Simulation summary

compound; system; theory; remark; barrier to hop into a neighbouring Zr vacancy [eV]
Si_Zr in a-ZrB2; site-averaged; PBEsol on r2SCAN geometries; "not checked against measurements; a learned potential made the glass; some hops end in hardly any well; sites were chosen for an easy hop of the host's atom"; 0.56
B on Zr's site in amorphous Ni50Zr50; mean over sites; PBEsol on r2SCAN geometries; "not checked against measurements; a learned potential made the glass; only 1 site gave a value; sites were chosen for an easy hop of the host's atom"; 0.89
La_Zr in a-Zr41Si11N48; site-averaged; PBEsol on r2SCAN geometries; "not checked against measurements; a learned potential made the glass; sites were chosen for an easy hop of the host's atom"; 1.34